Computed values

RPBE-D3//r2SCAN+rVV10 run on Cl adsorbed on Ge(110):H, one H per top Ge atom, areal density of adsorbates: 0.74 nm⁻² (remark: not checked against measurements; a bond of the surface opens) finished: ΔE_ads (negative means binding) = -1.72 eV, adsorption energy per half Cl2 molecule consumed, free Cl2 as reference = -0.42 eV
r2SCAN+rVV10 run on CHF3 adsorbed on Ru(0001), with a full layer of H in fcc hollows, coverage 0.99 per nm², intact (remark: not checked against measurements) finished: ΔE_ads (negative means binding) = -0.23 eV
ωB97M-V//r2SCAN+rVV10 run on O2 adsorbed on the clean m-HfO2(-111) surface, non-dissociative adsorption, θ = 0.76 nm⁻² (remark: not checked against measurements) finished: ΔE_ads (negative means binding) = -0.26 eV
r2SCAN+rVV10 run on GeCl4 on Ir(111) bearing a (2×2) quarter layer of O at fcc sites, non-dissociative adsorption, θ = 0.98 nm⁻² (remark: not checked against measurements; at best metastable, as a reacted form is lower in r2SCAN+rVV10) finished: ΔE_ads (negative means binding) = -0.87 eV
HSE06-D3//r2SCAN+rVV10 run on Ta(NtBu)(NMe2)3 adsorbed on hydroxylated α-Al2O3(0001), with 15.3 bridging OH per nm², non-dissociative adsorption, θ = 0.73 nm⁻² (remark: not checked against measurements) finished: ΔE_ads (negative means binding) = -1.24 eV
ωB97M-V//r2SCAN+rVV10 run on EtOH adsorbed on fluorinated monoclinic ZrO2(-111), with 18.0 F per nm², non-dissociative adsorption, θ = 0.75 nm⁻² (remark: not checked against measurements; the surface is metastable, as it has a lower form; a bond of the surface opens) finished: ΔE_ads (negative means binding) = -1.42 eV
vdW-DF2 run on HfF4(ads) on clean Mo(110), non-dissociative adsorption, θ = 0.89 nm⁻² (remark: the same calculation in r2SCAN+rVV10 missed its lab check) finished: ΔE_ads (negative means binding) = -1.24 eV
HSE06-D3//r2SCAN+rVV10 run on SiCl4 at the CH3-terminated Si(111) surface, one CH3 per topmost Si, non-dissociative adsorption, θ = 0.87 nm⁻² (remark: not checked against measurements) finished: ΔE_ads (negative means binding) = -0.37 eV
HSE06-D3//r2SCAN+rVV10 run on NF3/a-Si3N4 (4.3 NH2 nm⁻², 4.3 NH nm⁻²), non-dissociative adsorption, θ = 0.86 nm⁻² (remark: not checked against measurements; one small patch, and a learned potential made the glass; the surface is metastable, as it has a lower form; at best metastable, as a reacted form is lower in r2SCAN+rVV10) finished: ΔE_ads (negative means binding) = -0.19 eV
rev-vdW-DF2 run on SiMeCl3 adsorbed on bare Cu(111), non-dissociative adsorption, θ = 1.14 nm⁻² (remark: the same calculation in r2SCAN+rVV10 missed its lab check; at best metastable, as a reacted form is lower in r2SCAN+rVV10) finished: ΔE_ads (negative means binding) = -0.41 eV
r2SCAN+rVV10//rev-vdW-DF2 run on HCOOH adsorbed on the Ni (111) facet (remark: the same calculation in rev-vdW-DF2 missed its lab check) finished: binding energy to the surface (negative if bound) = -0.84 eV, formation energy relative to H2O(g), CH4(g) and H2(g) = 1.41 eV
ωB97M-V//r2SCAN+rVV10 run on F2 on hydroxylated rutile SnO2(110) (4.7 terminal OH, 4.7 bridging OH per nm²), non-dissociative adsorption, θ = 0.78 nm⁻² (remark: not checked against measurements; depends on the slab's thickness; at best metastable, as a reacted form is lower in r2SCAN+rVV10) finished: ΔE_ads (negative means binding) = 0.09 eV
RPBE-D3//r2SCAN+rVV10 run on trifluoroacetylacetone (enol) adsorbed on hydroxylated anatase TiO2(001), with 4.7 terminal OH per nm², coverage 0.78 per nm², intact (remark: not checked against measurements; the real surface's reconstruction is left out) finished: ΔE_ads (negative means binding) = -0.61 eV
optB88-vdW//rev-vdW-DF2 run on cyclo[C(CHCH3)CHCHCHCH] adsorbed on Al/Ir-terminated IrAl(110) (remark: the same calculation in rev-vdW-DF2 missed its lab check) finished: binding energy to the surface (negative if bound) = -2.21 eV, energy of formation from CH4(g) and H2(g) = 6.00 eV
CCSD(T)-corrected RPA+rSE//r2SCAN+rVV10 run on H2S on low-cristobalite SiO2(101) with OSiMe3 and OH densities of 2.4 and 2.4 per nm², respectively, non-dissociative adsorption, θ = 0.61 nm⁻² (remark: not checked against measurements; one of several forms of this termination) finished: ΔE_ads (negative means binding) = -0.42 eV
RPBE//rev-vdW-DF2 run on Al(C2H5)3 adsorbed on Al-terminated θ-CuAl2(001) precovered with 1.1 acac per nm², 1.83 nm² cell, acac: acetylacetonate (remark: the same calculation in rev-vdW-DF2 missed its lab check on clean surfaces; the surface itself rearranges; it may split as it lands) finished: binding energy to the surface (negative if bound) = -0.02 eV
r2SCAN+rVV10 run on W(CO)6/Cl/Si0.5Ge0.5(100)-(2×1) with 1 ML Cl, i.e. one Cl per surface dimer atom, non-dissociative adsorption, θ = 0.82 nm⁻² (remark: not checked against measurements; one random arrangement of the alloy) finished: ΔE_ads (negative means binding) = -0.47 eV
r2SCAN+rVV10 run on W(NtBu)2(NMe2)2 adsorbed on a free sheet of graphene, non-dissociative adsorption, θ = 0.77 nm⁻² (remark: not checked against measurements) finished: ΔE_ads (negative means binding) = -0.81 eV
ωB97M-V//r2SCAN+rVV10 run on SiCl4 adsorbed on fluorinated β-Ga2O3(010) with 2.9 terminal and 8.7 bridging F per nm², non-dissociative adsorption, θ = 0.73 nm⁻² (remark: not checked against measurements; the surface is metastable, as it has a lower form; at best metastable, as a reacted form is lower in r2SCAN+rVV10) finished: ΔE_ads (negative means binding) = -0.73 eV
HSE06-D3//r2SCAN+rVV10 run on atomic F adsorbed on amorphous Si2N2O with 1.7 NH2, 3.4 OH and 3.4 NH per nm², coverage 0.85 per nm² (remark: not checked against measurements; one small patch, and a learned potential made the glass; the surface is metastable, as it has a lower form; a bond of the surface opens) finished: ΔE_ads (negative means binding) = -3.19 eV, adsorption energy per half F2 molecule consumed, free F2 as reference = -2.42 eV
RPBE-D3//r2SCAN+rVV10 run on SiH2(NHtBu)2 adsorbed on 4H-SiC(0001), with one OH on each top Si atom, non-dissociative adsorption, θ = 0.56 nm⁻² (remark: not checked against measurements; an idealized termination) finished: ΔE_ads (negative means binding) = -0.65 eV
RPBE//rev-vdW-DF2 run on AlF3 adsorbed on the Rh (211) facet (remark: the same calculation in rev-vdW-DF2 missed its lab check) finished: binding energy to the surface (negative if bound) = -0.88 eV, formation energy (reference species: Al(s), HF(g), H2(g)) = -4.39 eV
r2SCAN+rVV10 run on H2S(ads) on clean Ti(0001), non-dissociative adsorption, θ = 0.84 nm⁻² (remark: this method missed its lab check; the slab's magnetism is unchecked; the slab's magnetism is probably much exaggerated; at best metastable, as a reacted form is lower in r2SCAN+rVV10) finished: ΔE_ads (negative means binding) = -1.01 eV
ωB97M-V//r2SCAN+rVV10 run on NMe3 adsorbed on bare monoclinic WO3(001), non-dissociative adsorption, θ = 0.92 nm⁻² finished: ΔE_ads (negative means binding) = -1.20 eV
ωB97M-V//r2SCAN+rVV10 run on SF6 on an AlN(0001) slab with NH2 on three out of four top Al atoms and NH3 on the others, non-dissociative adsorption, θ = 1.00 nm⁻² (remark: not checked against measurements; the slab has an unscreened polarization field) finished: ΔE_ads (negative means binding) = -0.25 eV
ωB97M-V//r2SCAN+rVV10 run on atomic N adsorbed on bare bixbyite Y2O3(111), coverage 0.52 per nm² (remark: not checked against measurements) finished: ΔE_ads (negative means binding) = -1.83 eV, adsorption energy per half N2 molecule consumed, free N2 as reference = 3.18 eV